{"compound": "rhombohedral Pd8AuSn6", "space_group": "R-3, No. 148", "method": "r²SCAN", "width of the hyperbolic region [eV]": 0.00, "mean interband ε″ (800–2500 nm)": 35}
{"compound": "monoclinic K3NaNp2Te6", "space_group": "C2/m, No. 12", "method": "r2SCAN+rVV10 shifted to the HSE06 gap", "calculated absorption onset relative to the band gap [eV]": 0.07, "direct optical absorption onset E_onset at 10 μm⁻¹ [eV]": 2.08, "direct contribution to the absorption coefficient at 589 nm [per μm]": 12, "ideal solar conversion efficiency of a 0.5 micron thick PV cell without phonon-assisted absorption [%]": 26.7}